Computed values

- AuHf6As2 [P-62m], (10-10) surface, 12.8 Å thick: r²SCAN mean distance to the nearest neighbour 2.766 Å, distance between the film's outermost nuclei 11.24 Å, shortest distance between two atoms 2.695 Å
- PbMg2SiP4 [I-4]: PBEsol longitudinal speed of sound in a polycrystal 5.220 km/s, transverse speed of sound in a polycrystal 2.712 km/s, elastic Debye temperature 316.1 K
- SrRhAl4Si2 [P4/mmm], Ag substituting for Rh, 25% Ag: r²SCAN density of states within about 0.4 eV of the Fermi level 0.228 states/eV per atom
- Al6CuPd5 [P2/m], point defect O(i)⁰, calculated in a cell of 24 atoms: HSE03 density of states within about 0.4 eV of the Fermi level 0.217 states/eV per atom
- RbSnInCl6 [P312], (11-20) surface, 10.6 Å film: r²SCAN mean distance to the nearest neighbour 2.580 Å, distance between the film's outermost nuclei 10.44 Å, shortest distance between two atoms 2.357 Å
- CoTeS, Se substituting for S in a sheet, 1 in 12: PET-OMat-S (machine-learned potential) substitution energy -0.02 eV
- CaPtSi [P213], Ga substituting for Si, 1 in 16: PBEsol density of states within about 0.4 eV of the Fermi level 0.315 states/eV per atom
- InCuAgAu [P3m1], (11-20) surface, 6.0 Å thick: r²SCAN mean distance to the nearest neighbour 2.584 Å, distance between the film's outermost nuclei 5.398 Å, shortest distance between two atoms 2.450 Å
- W2Si [Fddd], (010) surface, 6.3 Å thick: r²SCAN surface energy 2.77 J/m²
- ordered In1.5Al0.5O3 [R-3]: r²SCAN lattice constant a 8.862 Å, lattice constant c 10.47 Å
- BaPb4Se5 [Immm]: HSE06 volume 30.8 Å³ per atom
- Au2Sc3Mg [P4/mmm], point defect V(Sc)⁰ (13-fold site), calculated in a cell of 54 atoms: HSE12s density of states within about 0.4 eV of the Fermi level 0.554 states/eV per atom